First-principles data

Calculations on rock-salt SrO (space group Fm-3m) (+1% biaxial strain in the (111) plane, other dimensions held) with DFT-PBEsol yield a mean nearest-neighbour (NN) spacing of 2.584 angstrom, a distance from oxygen to the closest atom in its first coordination shell of 2.584 angstrom and a largest O–ligand distance in the first coordination shell of 2.584 angstrom.
With DFT-PBEsol, we obtain for Nb2Zr2CN (space group P4mm) (on the lattice of Nb2W2CN) a mean nearest-neighbour (NN) spacing of 2.043 angstrom and a mean first-shell distance at the Zr site of 2.068 angstrom.
Calculations on SrCd2As2 (space group P-3m1) with DFT-PBEsol (remark: doubtful) yield a mean nearest-neighbour (NN) spacing of 2.797 angstrom.
With DFT-PBEsol, we obtain for Hf2Pd (space group I4/mmm) (on the lattice of Hf2Cu) a mean nearest-neighbour (NN) spacing of 2.821 angstrom and an average of the 12 shortest interatomic distances from the Pd site of 2.927 angstrom.
With DFT (r2SCAN), we obtain for BaCu2Se2 (space group I4/mmm) (on the lattice of BaCu2S2) a mean nearest-neighbour (NN) spacing of 2.592 angstrom and an average of the 4 shortest interatomic distances from the Se site of 2.433 angstrom.
With DFT-PBEsol, we obtain for VB (space group Cmcm) (on the lattice of NiB) a mean nearest-neighbour (NN) spacing of 1.932 angstrom and an average of the 7 shortest interatomic distances from the V site of 2.139 angstrom.
Calculations on rock-salt HfC (+1% biaxial strain in the (110) plane, other dimensions held) with DFT-PBEsol yield a mean nearest-neighbour (NN) spacing of 2.315 angstrom, a distance from carbon to the closest atom in its first coordination shell of 2.315 angstrom and a largest C–ligand distance in the first coordination shell of 2.327 angstrom.
With DFT-PBEsol, we obtain for full-Heusler ScAu2Al (on the lattice of ScAu2In) a mean nearest-neighbour (NN) spacing of 2.895 angstrom and an average of the 8 shortest interatomic distances from the Al site of 2.895 angstrom.
Calculations on ZnSiN2 (space group R3m) (-4.5% biaxial strain in the (0001) plane, other dimensions held) with DFT-PBEsol yield a mean nearest-neighbour (NN) spacing of 1.738 angstrom, a distance from nitrogen to the closest atom in its first coordination shell of 1.625 angstrom and a largest N–ligand distance in the first coordination shell of 2.009 angstrom.
Calculations on WNbC (space group R3m) (on the lattice of WMoC) with DFT-PBEsol yield a mean nearest-neighbour (NN) spacing of 2.095 angstrom and an average of the 3 shortest interatomic distances from the Nb site of 2.129 angstrom.
Calculations on Li3Al2 (space group R-3m) (on the lattice of Li3In2) with DFT-PBEsol yield a mean nearest-neighbour (NN) spacing of 2.829 angstrom and an average of the 14 shortest interatomic distances from the Al site of 3.064 angstrom.
With DFT-PBEsol, we obtain for PdAuSn (space group I4/mmm) (on the lattice of CuAuSn) a mean nearest-neighbour (NN) spacing of 2.675 angstrom and an average of the 12 shortest interatomic distances from the Pd site of 2.813 angstrom.
Calculations on ScAlN2 (space group P-4m2) (+2% biaxial strain in the (001) plane, other dimensions held) with DFT-PBEsol yield a mean nearest-neighbour (NN) spacing of 1.994 angstrom, a distance from aluminum to the closest atom in its first coordination shell of 1.962 angstrom and a largest Al–ligand distance in the first coordination shell of 1.962 angstrom.
With DFT-PBEsol, we obtain for InGa2AlAs4 (space group P-4m2) (on the lattice of InGa2AlP4) a mean nearest-neighbour (NN) spacing of 2.388 angstrom and an average of the 4 shortest interatomic distances from the As site of 2.407 angstrom.
Calculations on HgAl2Se4 (space group I-4) (on the lattice of HgAl2S4) with DFT-PBEsol yield a mean nearest-neighbour (NN) spacing of 2.387 angstrom and an average of the 3 shortest interatomic distances from the Se site of 2.435 angstrom.
Calculations on TaB2 (space group P6/mmm) (on the lattice of HfB2) with DFT-PBEsol yield a mean nearest-neighbour (NN) spacing of 2.036 angstrom and an average of the 12 shortest interatomic distances from the Ta site of 2.496 angstrom.
Calculations on sphalerite (ZnS) (+2.25% shear strain between [001] and [110]) with DFT-PBEsol yield a mean nearest-neighbour (NN) spacing of 2.311 angstrom, a distance from sulfur to the closest atom in its first coordination shell of 2.311 angstrom and a largest S–ligand distance in the first coordination shell of 2.323 angstrom.
With DFT-PBEsol, we obtain for ScAuGe (space group P63mc) (+1% biaxial strain in the (0001) plane, other dimensions held) a mean nearest-neighbour (NN) spacing of 2.681 angstrom, a distance from scandium to the closest atom in its first coordination shell of 2.842 angstrom and a largest Sc–ligand distance in the first coordination shell of 3.393 angstrom.
With DFT-PBEsol, we obtain for Ag (+1.5% biaxial strain in the (001) plane, other dimensions held) a mean nearest-neighbour (NN) spacing of 2.888 angstrom, a distance from silver to the closest atom in its first coordination shell of 2.888 angstrom and a largest Ag–ligand distance in the first coordination shell of 2.910 angstrom.
With DFT-PBEsol, we obtain for ZrHfC2 (space group P-6m2) (on the lattice of ZrWC2) a mean nearest-neighbour (NN) spacing of 2.235 angstrom and an average of the 6 shortest interatomic distances from the Hf site of 2.229 angstrom.
Calculations on TiAg (space group P4/nmm) (on the lattice of TiCd) with DFT-PBEsol yield a mean nearest-neighbour (NN) spacing of 2.843 angstrom and an average of the 12 shortest interatomic distances from the Ag site of 3.000 angstrom.
Calculations on CaZn5 (space group P6/mmm) (on the lattice of YZn5) with DFT-PBEsol yield a mean nearest-neighbour (NN) spacing of 2.632 angstrom and an average of the 18 shortest interatomic distances from the Ca site of 3.224 angstrom.
With DFT-PBEsol, we obtain for MgZn2Se3 (space group I-4m2) (on the lattice of MgZn2S3) a mean nearest-neighbour (NN) spacing of 2.349 angstrom and an average of the 4 shortest interatomic distances from the Se site of 2.363 angstrom.
Calculations on 2H-SiC (space group P63mc) (+1.5% shear strain between [0001] and [11-20]) with DFT-PBEsol yield a mean nearest-neighbour (NN) spacing of 1.878 angstrom, a distance from silicon to the closest atom in its first coordination shell of 1.878 angstrom and a largest Si–ligand distance in the first coordination shell of 1.896 angstrom.
Calculations on GaBAs2 (space group P-4m2) (+2% biaxial strain in the (001) plane, other dimensions held) with DFT-PBEsol yield a mean nearest-neighbour (NN) spacing of 2.245 angstrom, a distance from boron to the closest atom in its first coordination shell of 2.185 angstrom and a largest B–ligand distance in the first coordination shell of 2.185 angstrom.
With DFT-PBEsol, we obtain for In3AlAs4 (space group P-4m2) (on the lattice of In3AlP4) a mean nearest-neighbour (NN) spacing of 2.482 angstrom and an average of the 4 shortest interatomic distances from the As site of 2.501 angstrom.
Calculations on TiTaCN (space group P4/mmm) (on the lattice of TiHfCN) with DFT-PBEsol yield a mean nearest-neighbour (NN) spacing of 2.200 angstrom and an average of the 6 shortest interatomic distances from the Ta site of 2.208 angstrom.
Calculations on zinc-blende BeS (+1% uniaxial strain along [110], other dimensions held) with DFT-PBEsol yield a mean nearest-neighbour (NN) spacing of 2.097 angstrom, a distance from beryllium to the closest atom in its first coordination shell of 2.097 angstrom and a largest Be–ligand distance in the first coordination shell of 2.105 angstrom.
With DFT-PBEsol, we obtain for L12 TiPd3 (space group Pm-3m) (+1.6% uniaxial strain along [001], other dimensions held) a mean nearest-neighbour (NN) spacing of 2.735 angstrom, a distance from titanium to the closest atom in its first coordination shell of 2.735 angstrom and a largest Ti–ligand distance in the first coordination shell of 2.757 angstrom.
With DFT (r2SCAN), we obtain for TiSiC2 (space group P3m1) (+2% uniaxial strain along [1-100], other dimensions held) a mean nearest-neighbour (NN) spacing of 1.924 angstrom, a distance from titanium to the closest atom in its first coordination shell of 1.984 angstrom and a largest Ti–ligand distance in the first coordination shell of 2.126 angstrom.
Calculations on AlCu3 (space group P-6m2) (on the lattice of NiCu3) with DFT-PBEsol yield a mean nearest-neighbour (NN) spacing of 2.490 angstrom and an average of the 12 shortest interatomic distances from the Al site of 2.507 angstrom.
Calculations on RuAl (space group P213) (on the lattice of PtAl) with DFT-PBEsol yield a mean nearest-neighbour (NN) spacing of 2.480 angstrom and an average of the 7 shortest interatomic distances from the Ru site of 2.611 angstrom.